InGaNAs (Cm, #8) was studied in PET-OMat-S (machine-learned potential), where its bulk elastic modulus equals 80 GPa. Zr$_{2}$SnSSe$_{5}$ (Cm, #8) was studied in r²SCANh, where its computed energy gap equals 0.69 eV.